Relaxed structures from a DFT study of Cl at the coincidence interface of Ru(0001) with Ta-terminated WC-type TaN(0001)

They can include metastable forms and reference structures, such as a clean host or a free molecule. Learned potentials proposed many of the starting structures, and made any amorphous part.

A periodic cell (ClN39Ru95Ta52), relaxed in r2SCAN with the first 42 atoms held:
187
Lattice="10.8172 0 0 -5.4086 9.368 0 -5.4086 3.1227 23.8692" pbc="T T T"
Ru -0.046 1.542 0.071
Ru 8.016 1.461 0.108
Ru 2.66 1.69 0.108
Ru -1.348 3.868 0.1
Ru 1.404 4 0.096
Ru -2.651 6.147 0.096
Ru -0.004 6.244 0.089
Ru 5.537 6.213 0.108
Ru 2.725 6.268 0.1
Ru -4.056 8.632 0.071
Ru -1.39 8.596 0.1
Ru 1.235 8.585 0.096
Ru 4.089 8.559 0.071
Ru 5.303 1.584 0.248
Ru 6.787 3.802 0.248
Ru 4.124 3.978 0.248
N 0.848 2.87 20.222
N -6.237 6.509 20.219
N -3.352 7.193 20.222
N 2.492 8.669 20.222
N -5.413 9.367 20.196
N -2.526 10.082 20.219
N -7.475 11.509 20.219
N 3.747 3.616 20.254
N -4.156 4.309 20.254
N -1.231 5.017 20.259
N 1.672 5.795 20.259
N -0.453 7.92 20.259
N 0.396 10.807 20.254
Ta 5.404 3.121 21.706
Ta -2.441 3.787 21.707
Ta 0.52 4.522 21.709
Ta 3.342 5.363 21.707
Ta -4.619 5.99 21.709
Ta -1.757 6.651 21.709
Ta 1.225 7.559 21.709
Ta -6.657 8.221 21.673
Ta -3.798 8.862 21.673
Ta -0.914 9.583 21.707
Ta -8.734 10.367 21.709
Ta -5.783 11.017 21.673
Ta -2.886 11.743 21.709
Ru -1.37 2.301 2.25
Ru 0.004 4.672 2.23
Ru -1.35 7.026 2.222
Ru 1.364 7.023 2.221
Ru -5.401 9.364 2.241
Ru 1.327 2.345 2.266
Ru 6.763 2.293 2.319
Ru 4.027 2.363 2.321
Ru -2.684 4.661 2.273
Ru 2.721 4.699 2.269
Ru 5.456 4.697 2.324
Ru -4.026 7.041 2.264
Ru 4.107 7.017 2.252
Ru 2.72 9.334 2.264
Ru -2.716 9.402 2.252
Ru -0.016 9.362 2.269
Ru 0.016 6.238 4.344
Ru 0.005 1.549 4.381
Ru 5.415 1.547 4.403
Ru 8.13 1.533 4.382
Ru 2.701 1.558 4.38
Ru -1.336 3.886 4.371
Ru 1.364 3.902 4.365
Ru 4.079 3.905 4.407
Ru 6.787 3.887 4.407
Ru -2.682 6.24 4.373
Ru 2.732 6.24 4.37
Ru 5.443 6.251 4.385
Ru -4.038 8.586 4.377
Ru -1.345 8.582 4.36
Ru 1.367 8.57 4.36
Ru 4.081 8.569 4.376
Ru -1.343 2.325 6.527
Ru 1.362 2.321 6.531
Ru 4.078 2.316 6.535
Ru 6.791 2.325 6.542
Ru -2.68 4.684 6.532
Ru 0.013 4.674 6.506
Ru 2.732 4.662 6.515
Ru 5.441 4.678 6.545
Ru -1.326 7.029 6.504
Ru 1.393 7.003 6.498
Ru 4.097 7.007 6.543
Ru 2.74 9.344 6.535
Ru -5.384 9.356 6.535
Ru -2.679 9.363 6.532
Ru 0.033 9.351 6.524
Ru -4.014 7.026 6.551
Ru -1.382 3.9 8.64
Ru 1.382 3.88 8.597
Ru 4.09 3.865 8.637
Ru 0.04 6.248 8.57
Ru 2.772 6.184 8.632
Ru 1.412 8.542 8.612
Ru -1.309 8.598 8.628
Ru -0.002 1.524 8.654
Ru 2.714 1.545 8.651
Ru 5.449 1.541 8.655
Ru 8.132 1.505 8.66
Ru 6.797 3.891 8.662
Ru 5.479 6.241 8.66
Ru -2.628 6.263 8.67
Ru -4.023 8.597 8.661
Ru 4.11 8.553 8.659
Cl -0.031 4.171 10.558
Ru 1.441 6.906 10.678
Ru -1.172 7.1 10.738
Ru 1.326 2.309 10.848
Ru 4.115 2.317 10.804
Ru 6.756 2.352 10.816
Ru 2.805 4.592 10.766
Ru 5.419 4.607 10.777
Ru 4.155 6.94 10.812
Ru -3.909 7.094 10.832
Ru 2.734 9.196 10.814
Ru -2.611 9.392 10.803
Ru 0.121 9.357 10.77
Ru -1.46 2.264 10.862
Ru -2.844 4.769 10.857
Ru -5.392 9.348 10.852
Ta 0.459 4.571 12.992
Ta 2.524 2.393 13.087
Ta 5.394 3.118 13.09
Ta -2.49 3.795 13.111
Ta 3.302 5.388 13.074
Ta -4.651 6.006 13.078
Ta -1.814 6.666 13.103
Ta 1.174 7.555 13.073
Ta -6.678 8.226 13.095
Ta -3.811 8.873 13.087
Ta -0.921 9.583 13.074
Ta 2.085 10.362 13.068
Ta -5.791 11.02 13.11
N 0.831 2.914 14.528
N 3.731 3.631 14.531
N -4.181 4.32 14.54
N -1.262 5.04 14.533
N 1.618 5.784 14.498
N -0.482 7.922 14.536
N 0.385 10.813 14.529
N -2.079 2.141 14.569
N 4.551 6.519 14.567
N -3.39 7.203 14.57
N 2.47 8.672 14.554
N -5.428 9.371 14.582
N -2.541 10.093 14.558
Ta 0.4 4.575 15.933
Ta 1.214 7.455 15.947
Ta 2.481 2.419 15.953
Ta 5.389 3.128 15.955
Ta -2.509 3.839 15.962
Ta 3.308 5.299 15.951
Ta -4.601 6.006 15.96
Ta -1.69 6.723 15.96
Ta -6.683 8.176 15.963
Ta -3.769 8.892 15.963
Ta -0.863 9.613 15.953
Ta 2.055 10.33 15.956
Ta -5.838 11.058 15.962
N 0.824 2.899 17.385
N 3.731 3.615 17.391
N -4.173 4.321 17.396
N -1.255 5.043 17.392
N 1.645 5.774 17.385
N -6.258 6.488 17.392
N -3.344 7.2 17.394
N -0.438 7.927 17.393
N 2.468 8.652 17.39
N -5.424 9.373 17.389
N -2.511 10.096 17.39
N 0.394 10.812 17.392
N -7.505 11.531 17.392
Ta 5.398 3.124 18.833
Ta -2.499 3.837 18.831
Ta 0.414 4.57 18.83
Ta 3.319 5.296 18.827
Ta -4.584 6 18.828
Ta -1.675 6.717 18.834
Ta 1.229 7.452 18.831
Ta -6.671 8.171 18.815
Ta -3.756 8.885 18.816
Ta -0.852 9.607 18.829
Ta -8.754 10.329 18.826
Ta -5.83 11.052 18.814
Ta -2.919 11.778 18.825

A slab (ClN39Ru96Ta52), relaxed in r2SCAN with the first 42 atoms held:
188
Lattice="10.8172 0 0 -5.4086 9.368 0 0 0 34.49" pbc="T T F"
N 2.883 0.714 13.628
N 8.751 2.142 13.628
N 0.848 2.871 13.631
N 4.58 6.51 13.628
N -3.352 7.194 13.631
N 2.492 8.67 13.631
N 5.404 9.367 13.605
N 5.805 1.44 13.663
N 3.747 3.616 13.663
N 6.661 4.31 13.663
N -1.231 5.018 13.668
N 1.672 5.795 13.668
N -0.453 7.921 13.668
Ta 4.495 0.215 15.116
Ta 7.492 1 15.118
Ta -0.374 1.65 15.082
Ta 2.523 2.375 15.118
Ta 5.404 3.122 15.115
Ta 8.376 3.787 15.116
Ta 0.52 4.523 15.118
Ta 3.342 5.363 15.116
Ta 6.198 5.991 15.118
Ta -1.757 6.651 15.118
Ta 1.225 7.56 15.118
Ta 4.16 8.221 15.082
Ta -3.798 8.863 15.082
Ru 4.09 2.314 17.349
Ru 6.762 2.387 17.349
Ru 5.362 4.665 17.349
Ru 2.726 0.024 17.378
Ru 1.235 2.34 17.374
Ru 9.427 2.351 17.378
Ru 2.607 4.584 17.386
Ru -2.748 4.813 17.386
Ru 4.06 6.991 17.378
Ru -4.005 7.124 17.374
Ru 0.128 9.337 17.386
Ru 2.757 9.27 17.374
Ru 5.404 9.367 17.368
Ru -0.106 4.707 17.526
Ru 1.378 6.925 17.526
Ru -1.285 7.102 17.526
Cl -3.329 7.203 4.725
Ta 4.599 0.271 6.511
Ta 7.483 0.96 6.504
Ta -0.414 1.681 6.507
Ta 2.492 2.402 6.508
Ta 5.402 3.127 6.513
Ta 8.331 3.804 6.511
Ta 0.412 4.566 6.51
Ta 3.326 5.282 6.51
Ta 6.182 5.948 6.495
Ta -1.592 6.705 6.497
Ta 1.24 7.441 6.513
Ta 4.115 8.172 6.505
Ta -3.768 8.962 6.492
N -3.332 7.204 7.916
N -0.007 0.01 7.96
N 2.906 0.731 7.965
N 5.815 1.436 7.975
N 8.728 2.167 7.971
N 0.83 2.884 7.973
N 3.741 3.604 7.976
N 6.645 4.314 7.969
N -1.242 5.041 7.969
N 1.661 5.764 7.976
N 4.566 6.477 7.965
N -0.41 7.923 7.969
N 2.497 8.647 7.971
Ta -3.748 8.885 9.347
Ta 4.568 0.236 9.366
Ta 7.483 0.96 9.365
Ta -0.419 1.685 9.361
Ta 2.491 2.404 9.367
Ta 5.402 3.121 9.373
Ta 8.316 3.846 9.366
Ta 0.415 4.566 9.371
Ta 3.325 5.283 9.37
Ta 6.239 6.004 9.353
Ta -1.669 6.724 9.357
Ta 1.245 7.444 9.371
Ta 4.16 8.166 9.356
N 2.907 0.719 10.796
N 5.816 1.439 10.806
N 8.731 2.162 10.797
N 0.831 2.886 10.8
N 3.742 3.606 10.809
N 6.655 4.322 10.805
N -1.25 5.044 10.806
N 1.661 5.768 10.809
N 4.576 6.484 10.797
N -3.33 7.2 10.787
N -0.425 7.923 10.806
N 2.488 8.648 10.798
N 5.406 9.366 10.785
Ta 4.563 0.236 12.241
Ta 7.479 0.96 12.237
Ta -0.416 1.681 12.222
Ta 2.494 2.406 12.238
Ta 5.404 3.122 12.247
Ta 8.323 3.837 12.241
Ta 0.419 4.568 12.247
Ta 3.327 5.293 12.242
Ta 6.24 6 12.234
Ta -1.669 6.717 12.243
Ta 1.237 7.451 12.247
Ta 4.155 8.169 12.221
Ta -3.75 8.883 12.218
Ru 1.345 0.783 19.501
Ru 4.089 0.777 19.524
Ru 6.776 0.802 19.535
Ru 9.452 0.783 19.5
Ru -0.034 3.122 19.548
Ru 2.699 3.092 19.535
Ru 5.398 3.124 19.513
Ru 8.086 3.163 19.525
Ru 4.02 5.431 19.525
Ru 6.721 5.476 19.535
Ru -2.703 7.829 19.547
Ru 2.708 7.788 19.548
Ru 5.399 7.803 19.501
Ru 1.336 5.421 19.597
Ru -1.398 5.493 19.596
Ru 0.031 7.824 19.596
Ru 2.694 0.011 21.64
Ru 8.109 0.002 21.64
Ru 10.804 0 21.62
Ru 1.335 2.334 21.639
Ru 4.048 2.338 21.64
Ru 6.748 2.349 21.64
Ru 9.441 2.34 21.64
Ru 5.389 4.682 21.64
Ru 4.051 7.018 21.64
Ru 6.743 7.035 21.639
Ru 5.409 0.016 21.652
Ru -0.026 4.678 21.677
Ru 2.699 4.665 21.652
Ru 8.08 4.688 21.652
Ru -1.365 7.041 21.677
Ru 1.351 7.019 21.676
Ru 1.332 0.78 23.797
Ru 4.041 0.782 23.804
Ru 6.747 0.785 23.806
Ru 9.45 0.783 23.798
Ru -0.019 3.12 23.801
Ru 2.686 3.12 23.806
Ru 5.391 3.125 23.795
Ru 8.095 3.127 23.804
Ru -1.375 5.467 23.806
Ru 1.337 5.463 23.806
Ru 4.036 5.466 23.804
Ru 6.739 5.47 23.806
Ru -2.726 7.813 23.801
Ru -0.015 7.813 23.806
Ru 2.692 7.811 23.802
Ru 5.389 7.812 23.797
Ru 2.683 0.004 25.941
Ru 5.388 0.004 25.941
Ru 8.094 0.001 25.94
Ru 10.797 0.002 25.941
Ru 1.33 2.343 25.94
Ru 4.037 2.346 25.941
Ru 6.738 2.345 25.941
Ru 9.443 2.342 25.941
Ru -0.021 4.685 25.944
Ru 2.685 4.685 25.941
Ru 5.389 4.684 25.94
Ru 8.09 4.685 25.941
Ru -1.374 7.03 25.944
Ru 1.333 7.028 25.944
Ru 4.038 7.029 25.941
Ru 6.74 7.031 25.939
Ru 1.332 0.784 27.986
Ru 4.038 0.787 27.987
Ru 6.739 0.783 27.988
Ru 9.443 0.783 27.986
Ru -0.023 3.126 27.985
Ru 2.683 3.127 27.988
Ru 5.387 3.126 27.989
Ru 8.088 3.125 27.987
Ru -1.375 5.468 27.985
Ru 1.331 5.465 27.985
Ru 4.038 5.464 27.987
Ru 6.741 5.467 27.988
Ru -2.724 7.811 27.985
Ru -0.019 7.811 27.984
Ru 2.684 7.808 27.985
Ru 5.389 7.808 27.986

A slab (ClN39Ru96Ta52), relaxed in r2SCAN with the first 42 atoms held:
188
Lattice="10.8172 0 0 -5.4086 9.368 0 0 0 34.49" pbc="T T F"
N 2.883 0.714 13.628
N 8.751 2.142 13.628
N 0.848 2.871 13.631
N 4.58 6.51 13.628
N -3.352 7.194 13.631
N 2.492 8.67 13.631
N 5.404 9.367 13.605
N 5.805 1.44 13.663
N 3.747 3.616 13.663
N 6.661 4.31 13.663
N -1.231 5.018 13.668
N 1.672 5.795 13.668
N -0.453 7.921 13.668
Ta 4.495 0.215 15.116
Ta 7.492 1 15.118
Ta -0.374 1.65 15.082
Ta 2.523 2.375 15.118
Ta 5.404 3.122 15.115
Ta 8.376 3.787 15.116
Ta 0.52 4.523 15.118
Ta 3.342 5.363 15.116
Ta 6.198 5.991 15.118
Ta -1.757 6.651 15.118
Ta 1.225 7.56 15.118
Ta 4.16 8.221 15.082
Ta -3.798 8.863 15.082
Ru 4.09 2.314 17.349
Ru 6.762 2.387 17.349
Ru 5.362 4.665 17.349
Ru 2.726 0.024 17.378
Ru 1.235 2.34 17.374
Ru 9.427 2.351 17.378
Ru 2.607 4.584 17.386
Ru -2.748 4.813 17.386
Ru 4.06 6.991 17.378
Ru -4.005 7.124 17.374
Ru 0.128 9.337 17.386
Ru 2.757 9.27 17.374
Ru 5.404 9.367 17.368
Ru -0.106 4.707 17.526
Ru 1.378 6.925 17.526
Ru -1.285 7.102 17.526
Cl -0.004 6.242 4.596
Ta 4.56 0.282 6.516
Ta 7.475 0.945 6.511
Ta -0.424 1.689 6.5
Ta 2.484 2.418 6.511
Ta 5.405 3.122 6.516
Ta 8.286 3.811 6.515
Ta 0.411 4.564 6.481
Ta 3.367 5.273 6.516
Ta 6.255 6.003 6.511
Ta -1.666 6.725 6.481
Ta 1.242 7.445 6.481
Ta 4.151 8.157 6.499
Ta -3.738 8.886 6.5
N 10.813 -0.001 7.958
N 2.906 0.725 7.972
N 5.817 1.441 7.98
N 8.729 2.157 7.971
N 0.828 2.882 7.962
N 3.743 3.606 7.98
N 6.655 4.319 7.98
N -1.251 5.042 7.961
N 1.66 5.766 7.961
N 4.578 6.484 7.971
N -3.332 7.205 7.962
N -0.422 7.926 7.961
N 2.492 8.646 7.962
Ta 4.57 0.238 9.368
Ta 7.482 0.959 9.366
Ta -0.42 1.68 9.356
Ta 2.493 2.404 9.366
Ta 5.404 3.122 9.375
Ta 8.32 3.841 9.368
Ta 0.413 4.564 9.357
Ta 3.324 5.287 9.368
Ta 6.239 6.003 9.366
Ta -1.668 6.723 9.357
Ta 1.243 7.446 9.357
Ta 4.157 8.166 9.356
Ta -3.749 8.887 9.356
N 10.813 -0.001 10.786
N 2.907 0.721 10.799
N 5.817 1.44 10.81
N 8.733 2.159 10.799
N 0.83 2.889 10.797
N 3.741 3.606 10.81
N 6.655 4.321 10.81
N -1.248 5.043 10.803
N 1.659 5.769 10.802
N 4.574 6.486 10.799
N -3.328 7.2 10.797
N -0.423 7.922 10.803
N 2.485 8.645 10.797
Ta 4.564 0.236 12.241
Ta 7.479 0.959 12.237
Ta -0.416 1.681 12.221
Ta 2.494 2.407 12.237
Ta 5.404 3.122 12.248
Ta 8.324 3.837 12.241
Ta 0.419 4.567 12.242
Ta 3.326 5.293 12.241
Ta 6.24 6 12.237
Ta -1.668 6.717 12.243
Ta 1.237 7.45 12.243
Ta 4.154 8.169 12.221
Ta -3.75 8.883 12.221
Ru 1.347 0.782 19.501
Ru 4.092 0.776 19.524
Ru 6.778 0.801 19.535
Ru 9.454 0.783 19.501
Ru -0.032 3.121 19.548
Ru 2.701 3.091 19.535
Ru 5.4 3.123 19.513
Ru 8.088 3.162 19.525
Ru 4.022 5.43 19.525
Ru 6.724 5.476 19.535
Ru -2.701 7.829 19.547
Ru 2.71 7.787 19.548
Ru 5.4 7.803 19.501
Ru 1.338 5.42 19.597
Ru -1.396 5.492 19.597
Ru 0.034 7.824 19.597
Ru 2.698 0.011 21.64
Ru 8.113 0.001 21.64
Ru 10.808 0 21.62
Ru 1.339 2.333 21.64
Ru 4.052 2.337 21.641
Ru 6.752 2.348 21.641
Ru 9.444 2.339 21.64
Ru 5.393 4.681 21.64
Ru 4.055 7.018 21.64
Ru 6.746 7.034 21.639
Ru 5.412 0.015 21.652
Ru -0.022 4.677 21.678
Ru 2.702 4.664 21.652
Ru 8.083 4.687 21.652
Ru -1.361 7.04 21.678
Ru 1.355 7.018 21.677
Ru 1.338 0.779 23.798
Ru 4.046 0.781 23.804
Ru 6.752 0.784 23.806
Ru 9.456 0.782 23.798
Ru -0.014 3.118 23.802
Ru 2.691 3.119 23.806
Ru 5.396 3.124 23.795
Ru 8.1 3.126 23.804
Ru -1.37 5.465 23.806
Ru 1.342 5.462 23.806
Ru 4.041 5.465 23.804
Ru 6.744 5.469 23.806
Ru -2.721 7.811 23.801
Ru -0.01 7.812 23.806
Ru 2.697 7.809 23.802
Ru 5.394 7.81 23.798
Ru 2.689 0.003 25.942
Ru 5.394 0.003 25.942
Ru 8.1 0 25.94
Ru 10.803 0.001 25.942
Ru 1.336 2.342 25.94
Ru 4.043 2.344 25.941
Ru 6.744 2.343 25.941
Ru 9.449 2.341 25.941
Ru -0.015 4.683 25.945
Ru 2.692 4.684 25.942
Ru 5.395 4.683 25.941
Ru 8.096 4.684 25.941
Ru -1.368 7.028 25.944
Ru 1.34 7.027 25.945
Ru 4.044 7.027 25.942
Ru 6.746 7.029 25.94
Ru 1.339 0.783 27.986
Ru 4.045 0.785 27.988
Ru 6.745 0.781 27.988
Ru 9.45 0.782 27.986
Ru -0.016 3.124 27.985
Ru 2.69 3.125 27.988
Ru 5.394 3.124 27.989
Ru 8.095 3.124 27.987
Ru -1.369 5.467 27.985
Ru 1.338 5.463 27.985
Ru 4.044 5.463 27.987
Ru 6.748 5.465 27.988
Ru -2.718 7.809 27.985
Ru -0.012 7.809 27.985
Ru 2.691 7.807 27.985
Ru 5.395 7.807 27.986

A slab (ClN39Ru96Ta52), relaxed in r2SCAN with the first 42 atoms held:
188
Lattice="10.8172 0 0 -5.4086 9.368 0 0 0 34.49" pbc="T T F"
N 2.883 0.714 13.628
N 8.751 2.142 13.628
N 0.848 2.871 13.631
N 4.58 6.51 13.628
N -3.352 7.194 13.631
N 2.492 8.67 13.631
N 5.404 9.367 13.605
N 5.805 1.44 13.663
N 3.747 3.616 13.663
N 6.661 4.31 13.663
N -1.231 5.018 13.668
N 1.672 5.795 13.668
N -0.453 7.921 13.668
Ta 4.495 0.215 15.116
Ta 7.492 1 15.118
Ta -0.374 1.65 15.082
Ta 2.523 2.375 15.118
Ta 5.404 3.122 15.115
Ta 8.376 3.787 15.116
Ta 0.52 4.523 15.118
Ta 3.342 5.363 15.116
Ta 6.198 5.991 15.118
Ta -1.757 6.651 15.118
Ta 1.225 7.56 15.118
Ta 4.16 8.221 15.082
Ta -3.798 8.863 15.082
Ru 4.09 2.314 17.349
Ru 6.762 2.387 17.349
Ru 5.362 4.665 17.349
Ru 2.726 0.024 17.378
Ru 1.235 2.34 17.374
Ru 9.427 2.351 17.378
Ru 2.607 4.584 17.386
Ru -2.748 4.813 17.386
Ru 4.06 6.991 17.378
Ru -4.005 7.124 17.374
Ru 0.128 9.337 17.386
Ru 2.757 9.27 17.374
Ru 5.404 9.367 17.368
Ru -0.106 4.707 17.526
Ru 1.378 6.925 17.526
Ru -1.285 7.102 17.526
Ta 4.573 0.239 6.505
Ta 7.483 0.96 6.504
Ta -0.42 1.682 6.5
Ta 2.493 2.402 6.504
Ta 5.405 3.122 6.507
Ta 8.317 3.843 6.505
Ta 0.412 4.564 6.506
Ta 3.324 5.283 6.505
Ta 6.237 6.003 6.504
Ta -1.667 6.724 6.506
Ta 1.243 7.445 6.506
Ta 4.156 8.165 6.5
Ta -3.747 8.886 6.5
N 10.813 -0.001 7.963
N 2.909 0.721 7.968
N 5.819 1.441 7.972
N 8.732 2.162 7.968
N 0.829 2.884 7.968
N 3.742 3.603 7.972
N 6.653 4.322 7.972
N -1.252 5.043 7.972
N 1.66 5.765 7.972
N 4.573 6.484 7.968
N -3.331 7.203 7.968
N -0.421 7.926 7.972
N 2.49 8.647 7.968
Ta 4.571 0.239 9.365
Ta 7.483 0.96 9.362
Ta -0.419 1.681 9.356
Ta 2.493 2.403 9.362
Ta 5.404 3.122 9.367
Ta 8.318 3.841 9.365
Ta 0.413 4.564 9.366
Ta 3.325 5.285 9.365
Ta 6.238 6.003 9.362
Ta -1.668 6.723 9.366
Ta 1.242 7.446 9.366
Ta 4.156 8.167 9.356
Ta -3.748 8.886 9.356
N 10.813 -0.001 10.786
N 2.908 0.721 10.797
N 5.816 1.44 10.806
N 8.732 2.16 10.797
N 0.832 2.886 10.798
N 3.742 3.606 10.806
N 6.655 4.32 10.806
N -1.249 5.042 10.807
N 1.66 5.768 10.807
N 4.574 6.484 10.797
N -3.33 7.2 10.798
N -0.423 7.924 10.807
N 2.486 8.648 10.798
Ta 4.564 0.237 12.241
Ta 7.479 0.96 12.236
Ta -0.416 1.681 12.221
Ta 2.495 2.406 12.236
Ta 5.404 3.122 12.245
Ta 8.323 3.837 12.241
Ta 0.42 4.567 12.245
Ta 3.326 5.293 12.241
Ta 6.24 6 12.236
Ta -1.669 6.717 12.245
Ta 1.237 7.451 12.246
Ta 4.154 8.169 12.221
Ta -3.75 8.883 12.221
Ru 1.348 0.782 19.501
Ru 4.094 0.776 19.524
Ru 6.779 0.8 19.536
Ru 9.456 0.782 19.501
Ru -0.03 3.121 19.548
Ru 2.703 3.091 19.536
Ru 5.403 3.122 19.513
Ru 8.089 3.161 19.526
Ru 4.024 5.43 19.525
Ru 6.726 5.475 19.536
Ru -2.7 7.828 19.549
Ru 2.712 7.787 19.549
Ru 5.401 7.803 19.502
Ru 1.34 5.42 19.597
Ru -1.394 5.492 19.597
Ru 0.035 7.823 19.597
Ru 2.701 0.009 21.641
Ru 8.117 0 21.638
Ru 10.811 -0.001 21.62
Ru 1.343 2.333 21.64
Ru 4.055 2.338 21.641
Ru 6.756 2.347 21.641
Ru 9.447 2.338 21.641
Ru 5.398 4.682 21.641
Ru 4.059 7.017 21.64
Ru 6.752 7.032 21.64
Ru 5.416 0.014 21.652
Ru -0.02 4.678 21.678
Ru 2.706 4.663 21.652
Ru 8.087 4.689 21.653
Ru -1.359 7.037 21.678
Ru 1.358 7.018 21.677
Ru 1.344 0.777 23.794
Ru 4.05 0.779 23.8
Ru 6.756 0.784 23.804
Ru 9.461 0.781 23.795
Ru -0.01 3.12 23.798
Ru 2.696 3.118 23.806
Ru 5.402 3.125 23.792
Ru 8.106 3.128 23.808
Ru -1.364 5.464 23.816
Ru 1.345 5.46 23.802
Ru 4.049 5.464 23.801
Ru 6.749 5.468 23.815
Ru -2.715 7.813 23.812
Ru -0.007 7.81 23.809
Ru 2.702 7.808 23.799
Ru 5.402 7.809 23.801
Ru 2.695 0.012 25.947
Ru 5.397 0.001 25.94
Ru 8.106 0 25.935
Ru 10.812 -0.001 25.941
Ru 1.338 2.339 25.944
Ru 4.055 2.341 25.944
Ru 6.749 2.345 25.94
Ru 9.457 2.343 25.941
Ru 2.698 4.689 25.945
Ru 5.393 4.679 25.946
Ru 8.101 4.675 25.944
Ru -1.354 7.031 25.947
Ru 1.344 7.024 25.944
Ru 4.052 7.025 25.941
Ru 6.745 7.031 25.942
Ru -0.001 4.679 25.951
Ru 1.334 0.798 27.986
Ru 4.061 0.8 27.987
Ru 6.752 0.781 27.987
Ru 9.457 0.781 27.984
Ru -0.001 3.107 27.985
Ru 2.697 3.125 27.984
Ru 5.393 3.108 27.988
Ru 8.103 3.084 27.983
Ru -1.365 5.467 27.997
Ru 1.363 5.465 27.984
Ru 4.032 5.464 27.987
Ru 6.756 5.464 28.003
Ru -2.711 7.806 27.998
Ru 0.028 7.829 27.98
Ru 2.697 7.806 27.983
Ru 5.368 7.826 27.982
Cl -2.715 6.251 29.936
